Compound	System	Theory	Remark	Quadrupole coupling eQVzz/h of ⁹¹Zr [MHz]	Field-gradient asymmetry η	Net spin on the atom (in its Voronoi cell) [electrons]	Net s spin on the atom (in its PAW sphere) [electrons]	Net p spin on the atom (in its PAW sphere) [electrons]	Net d spin on the atom (in its PAW sphere) [electrons]
monoclinic ZrO2	complex formed by a magnesium-for-zirconium substitution and interstitial hydrogen, charge 0, spin 1/2, about C1 symmetry, nucleus: Zr with 7 O at 2.05 to 2.31 Å, 2.12 Å from the atom with the most spin	HSE06	this charge is never the stable one	-21.8	0.70	-0.009	-0.002	-0.001	-0.008